Computed values

We ran r2SCAN+rVV10 on monolayer In<sub>2</sub>Se<sub>3</sub> with the α-In<sub>2</sub>Se<sub>3</sub>-type structure (biaxial strain ε = -1%, uniform polarization switching, fixed cell) (remark: not checked against measurements; rough) and found that its barrier out of a deeper well on the path is 42 meV per 5-atom cell.
When an O atom (bonded to 1 In, 2 Ga and 1 Zn; 3.84 Å from the defect) at interstitial H (charge -1; as a hydroxyl; nearest metals Ga at 2.5 Å, Zn at 2.7 Å, In at 2.8 Å, In at 3.1 Å and In at 3.1 Å) in low-density a-InGaZnO<sub>4</sub> model with ρ = 4.75 g·cm⁻³ is calculated with r2SCAN (remark: not checked against measurements; a learned potential made the glass; metals trap two of the electrons, and in HSE06 such forms are almost never as stable as charge +1; includes a lasting rearrangement of the glass; without the cell's charged background, about 0.2 eV higher per unit of positive charge; with the core hole its sign may differ), the initial-state O 1s binding-energy shift (relative to its element's mean in the defect-free film) is 0.09 eV and the initial-state O 1s binding-energy shift (relative to the same atom without the defect) is -0.20 eV.
When a pair of neutral C and Rh atoms in vacuum (lowest state found, E(AB) − E(A) − E(B)) is calculated with scalar-relativistic ωB97M-V (remark: not checked against measurements), the interaction energy (1 Å apart) is 24.52 eV, the interaction energy (1.1 Å apart) is 10.34 eV, the interaction energy (1.2 Å apart) is 2.290 eV, the interaction energy (1.3 Å apart) is -2.184 eV and the interaction energy (1.4 Å apart) is -4.502 eV.
We ran ωB97X-D3(BJ) on gaseous CI4 (name: tetraiodomethane) and found that its zero-point energy is 0.174 eV, its lowest harmonic wavenumber is 87 cm-1 and its highest harmonic wavenumber is 679 cm-1.
We ran HSE06 on a V_O + NH complex near the a-SiO<sub>2</sub>/a-InGaZnO<sub>4</sub> interface (3.3 angstroms inside the InGaZnO<sub>4</sub> (amorphous) from interface 1) (remark: one site in one model; shallow levels aren't counted; the passivant doesn't stay bonded at the defect; includes a wider rearrangement of the stack) and found that its stable charge with the Fermi level at the VBM of amorphous InGaZnO4 is 4 e and its stable charge with the Fermi level at the CBM of amorphous InGaZnO4 is 0.00 e.
We ran scalar-relativistic CCSD(T) on a pair of neutral Cl and Cd atoms in vacuum (CM-frame energies, classical scattering off the repulsive wall of the lowest electronic state found) (remark: not checked against measurements; the basis may hold a barely bound electron too tightly) and found that its momentum-transfer cross section (at 3000 eV) is 0.637 Å².
When interstitial O in amorphous In-Ga-Zn oxide (In:Ga:Zn = 5:1:6) (mean over sites, Fermi level at the conduction band minimum, against ½O2) is calculated with HSE06 (relaxed in HSE06) (remark: a learned potential made the glass; not checked against measurements, and a related check on crystals missed), the formation energy (charge 0) is 0.79 eV, the formation energy (charge -1) is 0.49 eV and the formation energy (charge -2) is -0.65 eV.
When a pair of neutral C and In atoms in vacuum (Φ = V/V<sub>C</sub>, with V<sub>C</sub> the bare-nucleus Coulomb repulsion, lowest electronic state found) is calculated with scalar-relativistic r2SCAN (remark: not checked against measurements), the screening function (0.45 Å apart) is 0.0897, the screening function (0.5 Å apart) is 0.0745, the screening function (0.6 Å apart) is 0.0503, the screening function (0.7 Å apart) is 0.0338, the screening function (0.8 Å apart) is 0.0231 and the screening function (0.9 Å apart) is 0.0161.
When a Si atom (in C4H12NSi; bonded to 2 H and N, and to O of the surface) of the adsorbed product of the step O-H* + SiH2(NHtBu)2 → O-SiH2(NHtBu)* + tBuNH2 on hydroxyl-terminated α-Al<sub>2</sub>O<sub>3</sub>(0001) at a bridging OH coverage of 15.3 nm⁻² (coverage = 0.73/nm2) is calculated with r2SCAN ΔSCF on r2SCAN+rVV10 geometries (remark: not checked against measurements; the product may have lower forms), the core-level Si 2p3/2 binding-energy shift (relative to Si bonded to 2 H and 2 N in gaseous SiH2(NHtBu)2) is -0.70 eV, the initial-state part of the Si 2p3/2 shift (relative to Si bonded to 2 H and 2 N in gaseous SiH2(NHtBu)2) is 0.07 eV and the final-state (screening) part of the Si 2p3/2 shift (relative to Si bonded to 2 H and 2 N in gaseous SiH2(NHtBu)2) is -0.77 eV.
When a Hf atom (in C6H18HfN3; bonded to 3 N, and to 3 Ru of the surface) of the adsorbed product of the step Hf(NMe2)4 → Hf(NMe2)3* + NMe2* on uncovered (0001) face of ruthenium (coverage = 0.99/nm2) is calculated with r2SCAN ΔSCF on r2SCAN+rVV10 geometries (remark: its lab check passed, but had no case like this; its calibration, in a metal, may not carry over; the product may have lower forms; less sure for a transition metal in a compound), the core-level Hf 4f7/2 binding energy (from the Fermi level, calibrated to one measured line) is 14.88 eV.
We ran RPBE//rev-vdW-DF2 on the dissociation step *Mo(CH2CHCH2)(CO)2 → *Mo(CO)2 + *CH2CHCH2 on the (110) facet of Mo (remark: this method puts whole depositions too far uphill) and found that its reaction energy (each species adsorbed separately) is -0.19 eV.
We ran HSE06 on interstitial H in a non-crystalline In-Ga-Zn mixed oxide (In:Ga:Zn = 3:1:1 by moles of metal) (sample #7 (168 atoms), Fermi level at the CBM, relative to ½H<sub>2</sub>) (remark: a learned potential made the glass; the activation energy is too high, to judge by measurements) and found that its lowest formation energy plus long-range migration barrier (charge +1) is -0.20 eV.